BaSr2Ge3S9 (space group P-1); r2SCAN+rVV10; nearest neighbours (Ge–S) 2.15 Å; nearest neighbours (Sr–S) 2.93 Å; nearest neighbours (Ba–S) 3.14 Å